DFT results

r²SCAN+rVV10//rev-vdW-DF2 gives CH$_{3}$CCHCCH$_{2}$(ads) on CoSi$_{2}$(110) with Co/Si termination (remark: the same calculation in rev-vdW-DF2 missed its lab check) a formation energy (against CH4(g) and H2(g)) of 4.35 eV.
LAK on r²SCAN geometries gives an O atom (bonded to 3 Ga; 3.91 Å from the defect) at an O vacancy (charge 0; the missing O was bonded to 3 Ga; nearest metals Ga at 1.3 Å, Ga at 1.7 Å, Ga at 2.4 Å, Ga at 3.3 Å and Ga at 3.7 Å) in non-crystalline Ga$_{2}$O$_{3}$ (remark: such values missed their lab check; a learned potential made the glass) a quadrupole coupling C_Q of ¹⁷O of 6.82 MHz.
PBEsol (partly with r²SCAN force constants) + T-matrix and Boltzmann transport gives H on P's site in zinc-blende InP (space group F-43m) (charge +2, H relaxed off the site, no free-carrier scattering, 1e20 defects/cm³) (remark: the same calculation in r2SCAN missed its lab check on dopants that give free carriers; the defect's scattering is probably a little low) a mean phonon-defect scattering rate from the force-constant change alone (0.5 THz) of 0.51 ns⁻¹, a mean phonon-defect scattering rate from the force-constant change alone (1 THz) of 26 ns⁻¹, a mean phonon-defect scattering rate from the force-constant change alone (1.5 THz) of 110 ns⁻¹, a mean phonon-defect scattering rate from the force-constant change alone (2 THz) of 77 ns⁻¹ and a mean phonon-defect scattering rate from the force-constant change alone (3 THz) of 140 ns⁻¹.
ωB97X-D3(BJ) predicts that gaseous WSF2⁻ (doublet, anion of: difluorosulfidotungsten) has a W-S distance of 2.139 Å, a W-F distance (center to ligand) of 1.905 Å, a F-W-F angle of 108 degrees and a F-W-S angle of 126 degrees.
HSE06 on r²SCAN geometries predicts that an In atom (bonded to 5 O; to 6 O without the defect; 3.96 Å from the defect) at interstitial H (charge -1; as a hydroxyl; nearest metals Zn at 2.4 Å, Ga at 2.4 Å, Ga at 2.8 Å, Ga at 3.4 Å and Ga at 3.6 Å) in a-InGaZnO$_{4}$ obtained at a quenching rate of 270 K ps⁻¹ (remark: such values missed their lab check, which had only other elements; a learned potential made the glass; metals trap two of the electrons, and in HSE06 such forms are almost never as stable as charge +1; includes a lasting rearrangement of the glass) has a quadrupole coupling C_Q of ¹¹⁵In of 210 MHz.
PBEsol gives substitutional Cr on the Ti site at a prismatic ⟨a⟩ edge dislocation in hexagonal Ti (titanium) (space group P6$_{3}$/mmc, no. 194) (slip vector 1/3⟨11-20⟩, slip plane (1$\bar{1}$00), dislocation line parallel to [0001], linear defect density 1 per 9.2 Å) a distance from Cr to its nearest atom (in the bulk) of 2.79 Å, a Löwdin charge of Cr (in the bulk) of 0.21 e and a Hirshfeld moment of Cr (in the bulk) of 1.98 μB.
ωB97M-V//ωB97X-D3(BJ) predicts that the gas-phase dissociation MoMeF⁺ → MoMe + F⁺ (remark: not checked against measurements) has a dissociation energy at 0 K of 14.73 eV.
DD-PBE0 gives (O$_{2}$)_i in amorphous In–Ga–Zn–O (In:Ga:Zn = 2:1:3) (averaged over void-adjacent sites) (remark: a learned potential made the glass; not checked against measurements, and a related check on crystals missed) an effective correlation energy U of 0.15 eV.
HSE06 predicts that Ta on Al's site in wurtzite AlN (space group P63mc) has an emission width at 300 K (hole capture at charge +1) of 0.64 eV.
r²SCAN+rVV10 gives the etch step Cl(g) → Cl (on the site's own Si), with the surface's Si-Si and Si-Si (the named bond) parted (the first reaction of Cl• near the Si-Si back bond of (*Si)2SiCl2; once the site has reacted with 1 Cl2) on Si(111) with every top Si atom bearing a single Cl (cell area 1.15 nm²) (remark: an adsorbed atom starts beneath the surface; includes the strain of a crowded layer; without the halogen atom's spin-orbit coupling) a zero-point correction to the transition-state energy (relative to the separated reactants) of 0.00 eV and a zero-point correction to the adsorption energy before reaction of 0.01 eV.
r²SCAN + Boltzmann transport with a constant mean free path gives m-tantalum trisulphide (structure optimized with r2SCAN, axes chosen so that c > a > b) (remark: this method missed its lab check; without dispersion, so weakly bound layers or chains may lie too far apart; so anisotropic that a polycrystal's value can lie far from the mean; numerically unsure, as it hardly conducts in one direction) an apparent carrier density from the size of the mean Hall coefficient at 295 K of 0.234 ×10²² cm⁻³.
LC-ωPBE-D3(BJ)/SMD//B3LYP-D4 gives the cleavage of the Si–Si bond in the Si cluster model SiH$_{2}$(SiH$_{3}$)-SiH$_{3}$ by aqueous HF$_{2}$⁻ (1 M etchant, 3 more waters treated explicitly, associative channel) (remark: this method missed its lab check; in ωB97M-V/SMD it lies below a neighboring minimum, so is no barrier from that side) a Gibbs energy of the third transition state relative to the separated reactants (Si-F forms and H transfer, 25 °C) of 122.5 kJ/mol.
ωB97M-V without VV10//ωB97X-D3(BJ) predicts that gaseous BHI (name: hydridoiodoboron) has a dipole moment of 0.50 D.
r²SCAN+rVV10 gives N-doped tetragonal (P42/nmc) Hf$_{0.5}$Zr$_{0.5}$O$_{2}$ with N on 9.38% of anion sites and charge-compensating O vacancies on 4.69% of O sites (fully relaxed, single Hf$_{16}$Zr$_{16}$O$_{55}$N$_{6}$ SQS) (remark: this method missed its lab check) a mean static permittivity (at fixed strain) of 35.7, a lowest principal static permittivity (at fixed strain) of 22.7, a middle principal static permittivity (at fixed strain) of 34.8 and a highest principal static permittivity (at fixed strain) of 49.6.
PBEsol predicts that rutile TiO$_{2}$ with 2 Ti replaced by Y and 2 interstitial lithium in a supercell of 8 formula units (lowest arrangement found, stress-free, space group Ima2, the ideal rutile cell's axes a ≤ b) (remark: the same calculation in PBEsol on the r2SCAN+rVV10 structure missed its lab check) has an optical permittivity along a of 5.34, an optical permittivity along b of 5.34 and an optical permittivity along c of 5.78.
B2GP-PLYP-D3(BJ)//ωB97X-D3(BJ) gives the NbF$_{4}$(NH$_{3}$) + F⁺ + 2e⁻ channel in the electron ionization of gas-phase NbF$_{5}$(NH$_{3}$) (remark: not checked against measurements) a thermochemical threshold energy at 0 K of 22.84 eV.